* amorphous InGaZnO4, O atom (bonded to 1 In and 2 Zn; 1.66 Å from the defect) at an O vacancy (charge +2; the missing O was bonded to 1 In, 1 Ga and 1 Zn; nearest metals In at 1.7 Å, Zn at 2.1 Å, Zn at 3.0 Å, Ga at 3.1 Å and Ga at 3.4 Å): DFT-r2SCAN (remark: such values missed their lab check; a learned potential made the glass; includes a lasting rearrangement of the glass) ¹⁷O NMR quadrupolar coupling parameter C_Q -5.71 MHz, electric field gradient asymmetry parameter 0.73